Q: What does rev-vdW-DF2 give for a 5-atom Cu cluster on α-cristobalite SiO2(101) with 2.4 OSiMe3 and 2.4 OH per nm² (unreacted with the surface) (remark: the same calculation in r2SCAN+rVV10 missed its lab check; may include a change of the surface itself; an atom lies within the surface; the flat form isn't level)?
A: The energy of the heaped or upright form less the flat-lying form is -0.71 eV.

Q: What does DFT-PBEsol give for Ta_6 on clean Ti-terminated TiN(111) (without surface reaction) (remark: the same calculation in r2SCAN+rVV10 missed its lab check; a larger cell may hold a lower, longer shape; the slab's magnetism may be an artefact)?
A: The energy of the heaped or upright form less the flat-lying form is -0.35 eV.